Formula	Space group	Method	Remark	Excess enthalpy over a mechanical mixture of R3 In4Al2P3Sb2As and R3 Ga4Al2P3Sb2As [meV per atom]
rhombohedral In3GaAl2P3Sb2As	No. 146	AM05	doubtful: it includes the strain energy of another functional's geometry	37.53